First-principles data

Crystal & Symmetry & Theory & Crystal density [g cm⁻³] & E$_{compound}$ − E$_{competing}$ phases [meV per atom] & E$_{coh}$ [eV per atom] & observed \\
\hline
spinel CdAl2S4 & Fd-3m & r²SCAN & 3.58 & 23 & 4.01 & density 3.65 g/cm³ (spinel, metastable high-pressure phase, X-ray density) \\
rhombohedral MgHfO$_{3}$ & R$\bar{3}$ & r²SCAN & 7.27 & 56 & 6.73 & - \\